CoAgAl₂ in P4/mmm, #123 by PET-OMat-S (machine-learned potential) -> K_0 116 GPa
LiCaHSiO₄ in P2₁, #4 by revPBE (remark: doubtful: it includes the strain energy of another functional's geometry) -> heat of formation -2.35 eV atom⁻¹